{"formula": "SrRh2Sn2", "sg": "I4/mmm", "xc": "DFT (LDA)", "electronic density of states near the Fermi level (within about 0.2 eV) [states/eV per atom]": 0.439}
{"formula": "URuB4", "sg": "#65", "case": "(010) surface, 9.3 Å film", "xc": "DFT-PBEsol", "electronic density of states near the Fermi level (within about 0.2 eV) [states/eV per atom]": 1.022}
{"formula": "Ti2Rh", "sg": "#139", "case": "(110) surface, 10.7 Å film", "xc": "r²SCAN+D3(BJ)-ATM", "electronic density of states near the Fermi level (within about 0.2 eV) [states/eV per atom]": 0.938}
{"formula": "Ba3Pd3Cu", "sg": "#12", "case": "(001) surface, 14.9 Å film", "xc": "r²SCAN+SOC", "electronic density of states near the Fermi level (within about 0.2 eV) [states/eV per atom]": 0.307}
{"formula": "GeSiC", "sg": "#8", "case": "(010) surface, 6.6 Å film", "xc": "DFT-PBEsol", "electronic density of states near the Fermi level (within about 0.2 eV) [states/eV per atom]": 0.264}
{"formula": "ScRhAs", "sg": "#189", "case": "(10-10) surface, 17.0 Å film", "xc": "HSE03", "electronic density of states near the Fermi level (within about 0.2 eV) [states/eV per atom]": 0.550}
{"formula": "Ni3Si4", "sg": "#12", "case": "(001) surface, 4.5 Å film", "xc": "DFT (LDA)", "electronic density of states near the Fermi level (within about 0.2 eV) [states/eV per atom]": 0.620}
{"formula": "GdPd2Si", "sg": "Pnma", "case": "(100) surface, 3.7 Å film", "xc": "DFT-PBEsol", "electronic density of states near the Fermi level (within about 0.2 eV) [states/eV per atom]": 1.391, "electron spin polarization in an energy window around E_F [%]": -51.19, "maximum atom-resolved spin moment [μ_B]": 6.909}
{"formula": "Mg2Sc2Ag3", "sg": "#166", "case": "(0001) surface, 14.2 Å film", "xc": "vdW-DF", "electronic density of states near the Fermi level (within about 0.2 eV) [states/eV per atom]": 0.705}
{"formula": "Ni2AuIn4", "case": "film, in (10-11) orientation,, about 7 Å thick (on the ordered crystal's own axes), with Ag for the outermost In", "xc": "WC", "electronic density of states near the Fermi level (within about 0.2 eV) [states/eV per atom]": 0.540}
{"formula": "MoRh2", "sg": "#62", "case": "(001) surface, 8.2 Å film", "xc": "hybrid DFT (HSE06)", "electronic density of states near the Fermi level (within about 0.2 eV) [states/eV per atom]": 0.491}
{"formula": "RhPt5", "sg": "P4/mmm", "case": "(110) surface, 3.9 Å film", "xc": "r²SCAN+SOC", "remark": "doubtful", "electronic density of states near the Fermi level (within about 0.2 eV) [states/eV per atom]": 1.593}
{"formula": "AuCu2In4", "sg": "#12", "case": "(100) surface, 7.1 Å film", "xc": "DFT (LDA)", "electronic density of states near the Fermi level (within about 0.2 eV) [states/eV per atom]": 0.336}
{"formula": "VPd3", "case": "film, in (111) orientation,, about 11 Å thick, with Ni for the outermost Pd", "xc": "DFT (r2SCAN)", "remark": "doubtful: the cell isn't fully relaxed", "electronic density of states near the Fermi level (within about 0.2 eV) [states/eV per atom]": 0.767, "electron spin polarization in an energy window around E_F [%]": 68.33, "maximum atom-resolved spin moment [μ_B]": 2.255}
{"formula": "Ca2LaY", "sg": "#99", "xc": "HSE12s+SOC", "electronic density of states near the Fermi level (within about 0.2 eV) [states/eV per atom]": 1.295, "mean Fermi speed [10⁵ m/s]": 1.831}
{"formula": "Pt2AuZn6", "sg": "#12", "xc": "hybrid DFT (HSE06)", "electronic density of states near the Fermi level (within about 0.2 eV) [states/eV per atom]": 0.210}